First-principles data

Calculations on a surface Hf atom (bonded to 6 O, and to F of the adsorbate; 1.0 Å below the adsorbate-free surface's top heavy atom) beside reacted ClF3 (split into ClF (on O) and 2 × F (on Hf)) on clean m-HfO$_2$(001) (coverage 0.95 × 10¹⁴ cm⁻²) with r²SCAN on r²SCAN+rVV10 geometries (remark: the surface is metastable, as it has a lower form; other products may be lower) yield a ground-state partial charge on Hf from Bader analysis of 2.65 e and a q$_{Bader}$(Hf) with the core hole (hole charge included) of 2.80 e.
Calculations on a Hf atom (bonded to 4 O, and to O of the surface) of intact adsorbed Hf(OMe)4 on a-SiO$_2$ (4.1 F/nm²) (coverage 0.69 × 10¹⁴ cm⁻²) with r²SCAN on r²SCAN+rVV10 geometries (remark: one small patch, and a learned potential made the glass; the surface is metastable, as it has a lower form; at best metastable, as a reacted form is lower) yield a ground-state partial charge on Hf from Bader analysis of 2.59 e, a q$_{Bader}$(Hf) with the core hole (hole charge included) of 2.75 e and a Bader electron gain ΔN of the adsorbate in response to core ionization (overestimates the transferred charge) of 0.14.